Computed values

With HSE06, we obtain for wurtzite GaN with Ca on 8.33% of the cation sites and Ge on 8.33% of the cation sites (stress-free, one quasi-random Ga40Ca4Ge4N48 cell) (remark: not checked against measurements) a v$_L$ along c at constant D of 7.73 km/s.
Calculations on wurtzite-structure GaN containing 12.5 at.% strontium and 12.5 at.% germanium relative to total cations (relaxed lattice parameters and positions (zero stress), one Ga$_{36}$Sr$_6$Ge$_6$N$_{48}$ SQS, no configurational averaging) with PBEsol (remark: not checked against measurements; the gap is narrow, which makes responses unsure) yield a v$_L$ along c at constant D of 7.00 km/s.
With r2SCAN+rVV10, we obtain for wurtzite AlN with Sc on 25% of the cation sites ((0001) film at 0% biaxial strain, one quasi-random Al36Sc12N48 cell) (remark: not checked against measurements) a v$_L$ along c at constant D of 9.38 km/s.
With PBEsol, we obtain for w-AlN:Sc with Sc at 41.7% of cation sites ((0001) film, -1% biaxial strain, one Al$_{28}$Sc$_{20}$N$_{48}$ SQS) (remark: not checked against measurements) a v$_L$ along c at constant D of 8.11 km/s.